Crystal & Case & Functional & Remark & Segregation energy from a substitutional site in bulk HfO2 (negative if bound) (most stable site) [eV] \\
\hline
La on a Hf site at the (-111) twin boundary of monoclinic HfO2 & in charge state -1, with 1.32 nm² of boundary area per solute atom & DD-PBE0 & not checked against measurements; no finite-size charge correction; the two grains differ in potential & -1.23 \\